1. NaTl2RhF6 in Fm-3m: DFT-r2SCAN electron density-of-states effective mass 2.4 m0, effective density of states at the conduction band edge at 300 K 9.1e+19 cm⁻³, spacing of the two lowest CBs 0.47 eV, effective mass (holes) 11 m0, valence-band density-of-states effective mass 44 m0, 300 K effective density of valence-band states NV 7.2e+21 cm⁻³
2. RaAtF in P4/nmm: r2SCAN+rVV10 electron density-of-states effective mass 0.22 m0, effective density of states at the conduction band edge at 300 K 2.6e+18 cm⁻³, spacing of the two lowest CBs 0.35 eV, effective mass (holes) 1.5 m0, valence-band density-of-states effective mass 3.6 m0, 300 K effective density of valence-band states NV 1.7e+20 cm⁻³
3. Y₂GeNbN₅ in Cmc2₁: DFT-r2SCAN electron density-of-states effective mass 0.60 m0, effective density of states at the conduction band edge at 300 K 1.2e+19 cm⁻³, spacing of the two lowest CBs 0.83 eV, effective mass (holes) 0.89 m0, valence-band density-of-states effective mass 0.94 m0, 300 K effective density of valence-band states NV 2.3e+19 cm⁻³
4. RhAsP in P2₁/c: DFT-r2SCAN electron density-of-states effective mass 3.1 m0, effective density of states at the conduction band edge at 300 K 1.4e+20 cm⁻³, spacing of the two lowest CBs 0.00 eV, effective mass (holes) 0.39 m0, valence-band density-of-states effective mass 0.51 m0, 300 K effective density of valence-band states NV 9.2e+18 cm⁻³
5. Co₂P₃O₁₀ in P-1: r2SCAN+U electron density-of-states effective mass 22 m0, effective density of states at the conduction band edge at 300 K 2.5e+21 cm⁻³, gap to the next-higher conduction band in the same spin channel 0.59 eV, effective mass (holes) 37 m0, valence-band density-of-states effective mass 13 m0, 300 K effective density of valence-band states NV 1.1e+21 cm⁻³
6. KLaTe4 in P4/nbm: r2SCAN+rVV10 electron density-of-states effective mass 2.8 m0, effective density of states at the conduction band edge at 300 K 1.2e+20 cm⁻³, spacing of the two lowest CBs 0.10 eV, effective mass (holes) 0.49 m0, valence-band density-of-states effective mass 0.92 m0, 300 K effective density of valence-band states NV 2.2e+19 cm⁻³
7. Ca₅Te₄S in Immm: r2SCAN+rVV10 electron density-of-states effective mass 0.96 m0, effective density of states at the conduction band edge at 300 K 2.4e+19 cm⁻³, spacing of the two lowest CBs 0.11 eV, effective mass (holes) 0.45 m0, valence-band density-of-states effective mass 0.51 m0, 300 K effective density of valence-band states NV 9.1e+18 cm⁻³
8. Cs₂LiHSe in Amm2: r2SCAN+rVV10 electron density-of-states effective mass 1.9 m0, effective density of states at the conduction band edge at 300 K 6.7e+19 cm⁻³, spacing of the two lowest CBs 1.20 eV, effective mass (holes) 3.3 m0, valence-band density-of-states effective mass 5.7 m0, 300 K effective density of valence-band states NV 3.4e+20 cm⁻³
9. Sr₂CrHfO₆ in I4/m: r2SCAN+U electron density-of-states effective mass 1.8 m0, effective density of states at the conduction band edge at 300 K 6.1e+19 cm⁻³, gap to the next-higher conduction band in the same spin channel 1.47 eV, effective mass (holes) 4.3 m0, valence-band density-of-states effective mass 6.9 m0, 300 K effective density of valence-band states NV 4.5e+20 cm⁻³
10. NaPuCl₆ in Fm-3m: r2SCAN+rVV10 electron density-of-states effective mass 18 m0, effective density of states at the conduction band edge at 300 K 1.8e+21 cm⁻³, gap to the next-higher conduction band in the same spin channel 0.26 eV, effective mass (holes) 12 m0, valence-band density-of-states effective mass 7.3 m0, 300 K effective density of valence-band states NV 5e+20 cm⁻³
11. Li₂Cd₂O₃ in C2/m: DFT-r2SCAN electron density-of-states effective mass 0.33 m0, effective density of states at the conduction band edge at 300 K 4.7e+18 cm⁻³, effective mass (holes) 0.86 m0, valence-band density-of-states effective mass 2.1 m0, 300 K effective density of valence-band states NV 7.5e+19 cm⁻³, valence-band separation Ev1 − Ev2 0.56 eV
12. ZrTiI₆ in C2/m: r2SCAN+U+rVV10 electron density-of-states effective mass 2.7 m0, effective density of states at the conduction band edge at 300 K 1.1e+20 cm⁻³, gap to the next-higher conduction band in the same spin channel 0.24 eV, effective mass (holes) 8.6 m0, valence-band density-of-states effective mass 5.6 m0, 300 K effective density of valence-band states NV 3.3e+20 cm⁻³